Computed values

crystal, case, functional, remark, aluminum-27 A-tensor principal value closest to zero [MHz], intermediate-magnitude principal value of the ²⁷Al hyperfine tensor [MHz], largest-magnitude principal component of A(²⁷Al) [MHz]
AlN, "defect pair of a hydrogen interstitial and an yttrium-for-aluminum substitution, charge 0, spin 1/2, about Cs symmetry, nucleus: Al with 4 N at 1.85 to 1.93 Å and 1 H at 2.00 Å, 2.0 Å from the atom with the most spin, mean of 2 alike", DFT-HSE06, this charge is never the stable one; the isotropic part lacks core polarization, -8.32, -10.7, -11.0
theta-Al2O3, "defect pair of a missing oxygen atom and a nitrogen-for-oxygen substitution, charge 0, spin 1/2, on the O site with 3 Al at a mean 1.83 Å and the O site with 4 Al at a mean 1.93 Å, about Cs symmetry, nucleus: Al with 4 O at 1.87 to 1.95 Å and 1 N at 1.89 Å, 3.43 Å from the atom with the most spin, mean of 2 alike", DFT-HSE06, this charge is never the stable one; the isotropic part lacks core polarization, 1.23, 1.35, 12.9